Calculations on Ga substituting for Zn (site 5 of 6) in MgZn6Te7 (R3m) (1 in 18) with HSE06 (remark: doubtful: it includes the strain energy of another functional's geometry) yield a substitution energy of 1.50 eV.